Computed values

compound	symmetry	theory	remark	energy of mixing from La2S2Po and La2Se2Po in the P-3m1 structure [meV/atom]
La₂SeSPo	Cm	optB86b-vdW	doubtful: it includes the strain energy of another functional's geometry	14.54